regular Si atom (as a self-trapping site) near the interface of HfO2/nitrided SiO2 on Si(001), 1.1 Å into the amorphous SiO2 from interface 3, the second interface of SiO2 with HfO2, at a site bonded to 2 N + 2 O, Fermi level at the VBM of Si by r²SCAN (remark: one site in one model; not checked against measurements) => ΔE_f for charge 0 relative to the neutral site as built 0.00 eV